First-principles data

compound, symmetry, case, method, remark, DOS near EF (about ±0.4 eV) [states/eV per atom]
Ti3Mo3C2N4, P3m1, on the lattice of Hf3Mo3C2N4, LDA, -, 0.491
HfGe2NbO8, Pmm2, -, PBEsol, doubtful, 0.201